Simulation summary

Crystal, Symmetry, Case, Theory, Remark, Result
Ga₃AlAs₃Sb, R3m, "phosphorus-for-arsenic substitution (site 2 of 3), sublattice concentration 1/12", SCAN, doubtful: it includes the strain energy of another functional's geometry, ΔE_sub -0.04 eV
K₂TlCl₃ (001), Immm, 6.7 Å thick film, HISS, -, calculated band gap 4.79 eV
Na2Li2SrP2, R-3m, "(11-20) surface, 11.1 Å film", DFT (r2SCAN), -, ionisation energy 3.62 eV
ScIrGa, P6̄2m, -, DFT (PBEsol), -, mean density of states in a window of roughly ±0.2 eV centred on E_F 0.701 states/eV per atom
Sc3Rh, Pnma, "Lu substituting for Sc (12-fold site), 1 in 24", DFT (r2SCAN), -, ΔE_sub 0.09 eV
MgHN, Ama2, -, HISS, -, calculated minimum direct band gap 4.794 eV
Fe₃Ni₄Al, C2/m, "germanium-for-aluminum substitution, sublattice concentration 1/4", PET-OMat-S (machine-learned potential), -, ΔE_sub 0.63 eV
HfWSi, Pnma, "tin-for-silicon substitution, sublattice concentration 1/8", N12, -, mean density of states in a window of roughly ±0.4 eV centred on E_F 0.422 states/eV per atom